crystal	symmetry	case	method	remark	result
Pt5Se8Te2	P-3m1	Br substituting for Se (site 3 of 4), 1 in 24	r²SCAN+D3(BJ)-ATM	-	average DOS within approximately ±0.4 eV of the Fermi level 0.261 states/eV per atom
gamma2-Mn5Al8	R3m	-	HSE12s	-	average DOS within approximately ±0.4 eV of the Fermi level 0.387 states/eV per atom; spin polarization near the Fermi level -20.43 %; largest single-site spin moment (m_max) 4.402 μ_B
cubic Nb3Ir	Pm-3n	Sb_Ir center, Sb doping level: 12.5%	r²SCAN	-	average DOS within approximately ±0.4 eV of the Fermi level 0.735 states/eV per atom
tetragonal ordered InP0.5As0.5	P4/mmm	Sb_As center, 1 of 8 replaced	r²SCAN+SOC	-	average DOS within approximately ±0.4 eV of the Fermi level 0.489 states/eV per atom
trigonal Hf4TaSe10	P-3m1	-	rVV10	-	average DOS within approximately ±0.4 eV of the Fermi level 0.242 states/eV per atom
CaF2-type CoSi2	-	Cd_Si center, Cd doping level: 12.5%	v2-sregTM	-	average DOS within approximately ±0.4 eV of the Fermi level 0.462 states/eV per atom
orthorhombic ScMnGe	Pnma	-	HISS	not the ground state	average DOS within approximately ±0.4 eV of the Fermi level 0.343 states/eV per atom; spin polarization near the Fermi level -67.36 %; largest single-site spin moment (m_max) 4.228 μ_B
tetragonal LaCoGe	P4/nmm	-	PBEsol	-	average DOS within approximately ±0.4 eV of the Fermi level 0.781 states/eV per atom; spin polarization near the Fermi level 10.53 %; largest single-site spin moment (m_max) 0.471 μ_B
orthorhombic Ti5VC3	Cmmm	W_V center, 1 of 4 replaced	rev-vdW-DF2	-	average DOS within approximately ±0.4 eV of the Fermi level 0.652 states/eV per atom
rhombohedral Sr3Pd7In2	R-3m	Na_Sr center (20-fold site), 1 of 12 replaced	HSE06	-	average DOS within approximately ±0.4 eV of the Fermi level 0.338 states/eV per atom
triclinic Ta10CuPd	P-1	-	HSE06	-	average DOS within approximately ±0.4 eV of the Fermi level 0.610 states/eV per atom; energy relative to the composition-weighted average of Ta5Cu and Ta5Pd in their C2/m forms 1.638 meV/atom
hexagonal TaB2	-	Y_Ta center, Y doping level: 12.5%	PBEsol+SOC	-	average DOS within approximately ±0.4 eV of the Fermi level 0.304 states/eV per atom